Calculated properties

LaB2 (space group Fmmm) | GGA-PBEsol | volume: 18.2 Å³ per atom
Ni2SiGe (space group Pmc21, orthorhombic), (010) surface, 11.5 Å film | RPBE | calculated band gap: 0.00 eV
Pb2HfTiO6 (space group Pmm2, orthorhombic), O-site Cl (ClO) (next to 1 Hf and 1 Ti), 8.33% Cl | HSE | calculated widest gap near the Fermi level: 1.793 eV | calculated gap between filled and empty levels: 1.459 eV | net spin moment of the cell: 1 μB | largest spin moment on one atom: 0.851 μB
SnPtTe4 (space group P2/m), In substituting for Sn, 1 in 4 | optB88-vdW | density of states within about 0.4 eV of the Fermi level: 0.373 states/eV per atom